First-principles data

According to DFT-r2SCAN, orthorhombic CoCrAs2 in No. 31 has a field gradient Vzz (Cr) of -1.89 ×10²¹ V/m², a field gradient's asymmetry (Cr) of 0.31, a quadrupole coupling size (Cr) of 6.86 MHz, a highest NQR line (Cr) of 3.48 MHz, a field gradient Vzz (Co) of 1.90 ×10²¹ V/m² and a field gradient's asymmetry (Co) of 0.80. According to DFT-r2SCAN, UOs4B4 in I41/acd has an electrons per atom (filled shells, U 6d) of 2.8, a band centre from the Fermi level (filled shells, U 6d) of -4.19 eV, an electrons per atom (filled shells, U 5f) of 2.9, a band centre from the Fermi level (filled shells, U 5f) of -1.28 eV, an electrons per atom (filled shells, Os 5d) of 6.8 and a band centre from the Fermi level (filled shells, Os 5d) of -3.84 eV. At the r2SCAN+rVV10 level, monoclinic CuAgSe in No. 8 shows an elastic constant (C46) of -5.5 GPa. According to DFT-r2SCAN, Y4PdAg2Ga in R-3m has an electrons per atom (filled shells, Y 4d) of 2.1, a band centre from the Fermi level (filled shells, Y 4d) of -2.13 eV, an electrons per atom (filled shells, Pd 4d) of 9.3, a band centre from the Fermi level (filled shells, Pd 4d) of -3.34 eV, an electrons per atom (filled shells, Ag 4d) of 9.7 and a band centre from the Fermi level (filled shells, Ag 4d) of -5.40 eV.